First-principles data

rev-vdW-DF2 predicts that the reaction Rh(acac)(CO)2* → Rh(CH3C(O)CHC(CH2)O)(CO)2* + H* on Rh(111) precovered with 10.2 Si per nm² (1.57 nm² cell, acac: acetylacetonate) (remark: this method missed its lab check on clean surfaces' barriers; it binds differently on the clean surface) has a coverage-induced shift of the transition-state energy from its clean-surface value, both relative to the gas phase of 0.99 eV.
HISS predicts that a molybdenum interstitial defect in monoclinic hafnium oxide [P21/c] (net spin 1 μB at charge +5 and 2 μB at charge +4) (remark: the spin is unsure; an unsure charge correction) has a ΔQ (+5/+4) of 1.93 amu^½ Å and a peak atomic displacement for the +5/+4 charge-state pair of 0.10 Å.
optB88-vdW//rev-vdW-DF2 predicts that Al(CH3)2(ads) + TiCl4(ads) → Al(CH3)2Cl(ads) + TiCl3(ads) on Al-terminated γ-TiAl(110) (remark: this method puts whole depositions too far uphill) has a ΔE of reaction with adsorbates at infinite separation of 0.11 eV.
harmonic transition-state theory on optB88-vdW//rev-vdW-DF2 gives the elementary step N(CH3)3* + O* → CH3N(CH2)CH3* + OH* on Mo(110) (remark: the same calculation in rev-vdW-DF2 missed its lab check on barriers) a log10 of the forward rate constant in s⁻¹ at 200 °C, per site at unit coverages of -2.0, a log10 of the forward rate constant in s⁻¹ at 300 °C, per site at unit coverages of 0.4, a log10 of the forward rate constant in s⁻¹ at 400 °C, per site at unit coverages of 2.2 and a log10 k_b (s⁻¹ per site, unit coverages) at 300 °C of 4.6.
GGA-PBEsol predicts that a rutile-type TiO2–GeO2 superlattice with (101) interfaces (2 and 1 cation planes in turn, stress-free, space group P21/c, the ideal rutile cell's axes) (remark: not checked against measurements) has a unit cell parameter a of 4.535 Å, a length of lattice vector b of 4.526 Å, a unit-cell edge length c of 2.942 Å, a unit-cell volume per formula unit (V/Z) of 30.19 Å^3 and a maximum deviation of the cell angles from 90° of 0.1 deg.
dielectric-dependent range-separated hybrid r2SCAN gives free-standing 2H-phase MoS2 monolayer with one S atom replaced by NH3 (remark: the same atoms are lower as another defect; such values missed their lab check) a (+1/0) level relative to the valence band maximum of 0.73 eV, a (+1/0) level's depth below the conduction band minimum of 2.02 eV, a Fermi-level position of the +1/0 charge-state transition, with the vacuum level as zero of -5.92 eV, a (0/-1) level relative to the valence band maximum of 2.19 eV, a (0/-1) level's depth below the conduction band minimum of 0.56 eV and a Fermi-level position of the 0/-1 charge-state transition, with the vacuum level as zero of -4.47 eV.
ωB97M-V//r2SCAN+rVV10 predicts that SiH4 adsorbed on GaAs(100)-(2×2), ending in As-S pairs (coverage 0.78 per nm², intact) (remark: not checked against measurements) has an adsorbate binding energy E_b (more negative = stronger binding) of -0.37 eV.
harmonic transition-state theory on r2SCAN+rVV10//rev-vdW-DF2 gives the adsorbed-state conversion of Ti(NH3)F into Ti(NH2)(HF) on (100)-oriented TiN with nitrogen/titanium surface termination (remark: the same calculation in rev-vdW-DF2 missed its lab check on barriers; only an estimate, as no saddle converged; a reactant or product has no intact minimum) a log10 k_fwd (s⁻¹) at 200 °C of -3.5, a log10 k_fwd (s⁻¹) at 300 °C of -0.5 and a log10 k_fwd (s⁻¹) at 400 °C of 1.7.
r2SCAN+rVV10 predicts that H2 adsorbed on a full inhibitor layer of pivalic acid (bound by tBuCOOH + OH* → C5H9O2* + H2O; 3.6 per nm²) on amorphous Al2O3 with 7.2 OH per nm² (1.11 nm² cell) (remark: one patch of a glass that a learned potential made; the slab has a lower form) has a dipole moment change per cell upon adsorption (positive end outward = positive) of -0.01 e Å, a ZPE correction to the adsorption energy of 0.03 eV and a harmonic-limit adsorption entropy at 250 °C, 1 bar of -56 J/(mol K).
r2SCAN-D4/SMD//B3LYP-D4 with 12 explicit outer waters gives the aqueous half-reaction [WO(OH)2(H2O)3]⁺ + e⁻ ⇌ [W(OH)4(H2O)2] (remark: the method's mean absolute error on like measurements is 0.30 V) a standard reduction potential vs. SHE of -1.15 V.
r²SCAN predicts that an O atom (bonded to 3 Ga; 3.21 Å from the defect) at an O vacancy (charge 0; the missing O was bonded to 1 In, 1 Ga and 1 Zn; nearest metals Ga at 1.5 Å, In at 1.9 Å, Zn at 3.0 Å, Zn at 3.4 Å and Zn at 3.7 Å) in InGaZnO4 (amorphous, low density, 5.24 g/cm³) (remark: such values missed their lab check; a learned potential made the glass) has a ¹⁷O quadrupole coupling constant (C_Q) of 4.49 MHz and an electric field gradient asymmetry parameter of 0.60.
r²SCAN predicts that a substitutional bromine impurity at the nitrogen site in beta-silicon nitride (on the 2c site with 3 Si neighbours at a mean 1.73 Å) has a net atomic charge of Br from Bader analysis, defect charge state +2 of -0.83 e, a net atomic charge of Br from Bader analysis, defect charge state +1 of -0.80 e and a net atomic charge of Br from Bader analysis, defect charge state 0 of -0.79 e.
rev-vdW-DF2 on r2SCAN+rVV10 geometries predicts that one H2O molecule in SiBCN glass (H atomic fraction 8%, model stoichiometry Si28B24N54C8H10) (at one cell's bottleneck, centred 2.17 Å from the nearest atom of the undisturbed glass, closest contact O to H 2.06 Å) (remark: not checked against measurements; the glass is a bond-switching model; for the intact gas, which may also react with the glass; what the saddle joins is unconfirmed; the barrier is only a lower bound for its path) has an energy barrier for permeation from the gas phase to the highest saddle point on the most favourable path through the glass of 0.44 eV and a diffusion barrier (highest point on the lowest-barrier path through the glass, relative to the lowest-energy site) of 1.49 eV.
CCSD(T)//ωB97X-D3(BJ) predicts that the gas-phase dissociative electron attachment e⁻ + SiF2Br2 → SiFBr2⁻ + F (remark: not checked against measurements) has a minimum energy thermochemically required for the reaction at 0 K of 3.71 eV.
LC-ωPBE-D3(BJ)/SMD//B3LYP-D4 gives Si–O bond cleavage in the aluminum silicate cluster model Si(OH)3–OAl(OH)2(H2O) by F⁻ in aqueous solution (3 further explicit waters, etchant at 1 mol/L, associative path) (remark: this method missed its lab check; the change with temperature is unreliable; the metal has fewer neighbors than in many solids, so may react far more easily than its film; the metal may hold too few waters; forms with a further bridge, which can be much lower, were left out) a log10 k (Eyring, per bond, k in s⁻¹, 80 °C, 1 M etchant) of 2.6.
ωB97X-D3(BJ) predicts that gaseous WHCl2⁻ (quintet, anion of: dichlorohydridotungsten) has a harmonic frequency ω_1 (of 6 modes, lowest first) of 65 1/cm, a harmonic frequency ω_2 (of 6 modes, lowest first) of 176 1/cm, a harmonic frequency ω_3 (of 6 modes, lowest first) of 290 1/cm, a harmonic frequency ω_4 (of 6 modes, lowest first) of 302 1/cm, a harmonic frequency ω_5 (of 6 modes, lowest first) of 323 1/cm and a harmonic frequency ω_6 (of 6 modes, lowest first) of 1861 1/cm.
transition-state theory on r2SCAN+rVV10 with RPBE's prefactor gives a single Ru adatom on Co(0001) with Ta in a quarter of its top layer (remark: not checked against measurements; the added element's arrangement is assumed) a single-path hopping rate in the most favorable direction at 25 °C of 1100 s⁻¹, a single-path hopping rate in the most favorable direction at 100 °C of 82000 s⁻¹, a single-path hopping rate in the most favorable direction at 250 °C of 1.1e+07 s⁻¹ and a single-path hopping rate in the most favorable direction at 400 °C of 1.6e+08 s⁻¹.
optB88-vdW//r2SCAN+rVV10 gives the reaction MoO2Cl2 → MoO2Cl2* (between the inhibitors) at a full inhibitor layer of ethanol (bound by EtOH → C2H5O* + ½ H2; 5.7 per nm²), less one molecule per cell, on bare Ru(0001) (1.57 nm² cell) (remark: not checked against measurements; the inhibitors move aside, over an unknown barrier; the top may be a constrained point on the way into the layer) an E_TS − E(separated reactants) of -0.82 eV.
PW6B95-D3(BJ)//ωB97X-D3(BJ) predicts that the gas-phase oxidative addition Rh(MeCp) + SiH2Cl2 → Rh(SiH2Cl)(MeCp)Cl (remark: the same calculation in ωB97M-V missed its lab check on transition metals' reaction enthalpies) has an enthalpy of reaction at 298 K of -173.8 kJ mol⁻¹.
r²SCAN gives the complex formed by a substitutional zirconium impurity at the silicon site and a substitutional phosphorus impurity at the silicon site in alpha-quartz silica (charge +1) a Bader charge on a single Si atom at 4.3 Å from the defect centre of 3.23 e, a Bader charge on a single Si atom at 4.5 Å from the defect centre of 3.24 e and a Bader charge on a single O atom at 5.0 Å from the defect centre of -1.62 e.
rev-vdW-DF2//r2SCAN+rVV10 gives GeCl4 on 2×1-reconstructed Si0.5Ge0.5(100) with both atoms of each dimer capped by one H (coverage 0.82 per nm², intact) (remark: not checked against measurements; one random arrangement of the alloy; at best metastable, as a reacted form is lower in r2SCAN+rVV10) an adsorbate binding energy E_b (more negative = stronger binding) of -0.32 eV.
RPBE on r2SCAN+rVV10 geometries gives isolated Ca atom on defective free-standing ML 1H-WS2 (one V_S, upper S sublayer) (remark: not checked against measurements; assumes that the spin changes freely) an energy barrier for penetration through the sheet from above, measured from the landing site of 8.83 eV and a crossing barrier from the lower face to the upper face, with the landed adatom as initial state of 7.51 eV.
GGA-PBEsol predicts that Tl substituting for Au at the Σ7 (321)[-111] symmetric tilt grain boundary in fcc Au (one Tl atom per 0.32 nm² of boundary, pulled along its normal at 0 K with the lateral lattice held, 44-site bicrystal 5.1 Å across at its narrowest with boundaries 12 Å apart, strain counted from the clean bicrystal's length, tension positive) (remark: a rearranged structure's, as it has already given way in part) has a normal stress under 9% tensile strain of 5.9 GPa, a normal stress under 12% tensile strain of 7.8 GPa, a normal stress under 12.75% tensile strain of 8.2 GPa, a normal stress under 13.5% tensile strain of 6.7 GPa and a normal stress under 15% tensile strain of 6.7 GPa.
HSE06 on r2SCAN geometries predicts that an In atom (with a share of the trapped electrons; neighbours O at 2.15, 2.15, 2.20 and 2.54 Å; nearest metal Ga at 2.84 Å; 1.81 Å from the defect) at an O vacancy (charge 0; the missing O was bonded to 2 In and 1 Ga; nearest metals Ga at 1.5 Å, In at 1.8 Å, In at 2.5 Å, Ga at 3.4 Å and Zn at 3.5 Å) in amorphous 3:1:2 indium-gallium-zinc oxide (remark: such values missed their lab check, which had only other elements; a learned potential made the glass) has a ¹¹⁵In C_Q of -296 MHz and an electric field gradient asymmetry parameter of 0.66.
GGA-PBEsol predicts that a coherent periodic TiO2/SnO2 multilayer in the anatase structure with (001)-oriented layers (3 and 1 cation planes in turn, stress-free, space group P-4m2, the ideal anatase cell's axes a ≤ b) (remark: the same calculation in PBEsol on the r2SCAN+rVV10 structure missed its lab check) has an aa component of the electronic dielectric tensor of 6.11, an ε^∞_bb of 6.11 and an ε_∞ along c of 5.63.
harmonic transition-state theory on r2SCAN+rVV10//rev-vdW-DF2 gives TaCl2_ads → TaCl_ads + Cl_ads on silicon-terminated TaSi2(10-12) (remark: the same calculation in rev-vdW-DF2 missed its lab check on barriers) a log10 k_fwd (s⁻¹) at 200 °C of 10.5, a log10 k_fwd (s⁻¹) at 300 °C of 10.8, a log10 k_fwd (s⁻¹) at 400 °C of 11.1 and a log10 k_b (s⁻¹ per site, unit coverages) at 300 °C of 9.0.
optB88-vdW//r2SCAN+rVV10 gives GeH4 adsorbed on pristine Ge(100) with tilted dimers in a p(2×2) arrangement (1.28 nm² cell) (remark: not checked against measurements) a molecular E_ads, negative for exothermic adsorption of -0.35 eV.
CCSD(T)//ωB97X-D3(BJ) gives IrCl2⁺ formation from gas-phase IrCl2Br (e⁻ + IrCl2Br → IrCl2⁺ + Br + 2e⁻) (remark: not checked against measurements) a minimum energy thermochemically required for the reaction at 0 K of 11.94 eV.
r2SCAN + Kubo-Greenwood on PBEsol geometries predicts that randomly distributed substitutional Si on Nb sites in niobium disilicide [P6222] (3.2 per 100 lattice sites, or 10% of the Nb sites, atoms at rest, averaged over directions) (remark: not checked against measurements; many defects may have changed form on relaxing) has a residual resistivity ρ_0 of 173 uOhm cm and a concentration-normalised residual resistivity of the defects of 54 μΩ cm per % of sites.
CCSD(T)//ωB97X-D3(BJ) gives dissociative electron capture by gaseous MnH(CO)2 to give Mn(CO)2 + H⁻ (remark: not checked against measurements; a ground state's spin is unsure; spin-contaminated) a minimum energy thermochemically required for the reaction at 0 K of 1.78 eV.
HSE gives polar o-phase HfO2 (Pca2_1) doped with Sc on 6.25% of cation sites, with 1.56% of the O sites vacant for charge compensation and a further 1.56% vacant uncompensated (stress-free, one quasi-random Hf30Sc2O62 cell) (remark: not checked against measurements) an ε_r^S (static, mean) of 20.7, a mean optical dielectric constant of 4.52, a static relative permittivity ε_r along the long axis a at constant strain of 18.2, a constant-strain static dielectric constant, b-axis component of 22.0 and a static dielectric tensor component ε_33 at fixed strain, with 3 along the polar axis c of 22.0.
PBEsol on HSE06 geometries gives the complex formed by a hydrogen interstitial defect and a carbon interstitial defect in silicon (charge 0, spin 1/2, about C1 symmetry, nucleus: Si with 4 Si at 2.33 to 2.36 Å, 3.69 Å from the atom with the most spin) a net unpaired spin inside the atomic Voronoi polyhedron of 0.028 electrons.